Computed values

Task: estimate the HISS result for a PtCaGe(001) slab in P2_1/c, monoclinic (film 13.9 angstroms in thickness).
Answer: computed energy gap 0.00 eV